Task: estimate the TASK result for a Ge dangling bond (backed by two Ge and one Si) with N in place of the Ge near the interface of SiO2 on relaxed Si0.25Ge0.75(001) (0.5 Å into the Si0.25Ge0.75 from interface 2) (remark: one site in one model; the same calculation in HSE06 missed its lab check).
Answer: energy of the 0/-1 transition level relative to the valence-band edge of Si$_{0.25}$Ge$_{0.75}$ 0.81 eV and energy of the -1/-2 transition level relative to the valence-band edge of Si$_{0.25}$Ge$_{0.75}$ 0.63 eV